First-principles data

Sc₃O (P6₃22, no. 182), under biaxial strain of +1% in the (0001) plane; LDA; density of states within about 0.2 eV of the Fermi level: 1.470 states/eV per atom
Re₄Fe₂CoNi₃ (P4mm, no. 99); r2SCAN; computed band gap: 0.00 eV